1. SiSn (P-6m2), at 1 GPa: GFN1-xTB (tight binding) minimum optical phonon frequency ω_min at the Γ point (imaginary modes negative) 38.63 cm⁻¹
2. MgScInAl (Pmmm): HSE12s volume per atom 20.3 Å³ per atom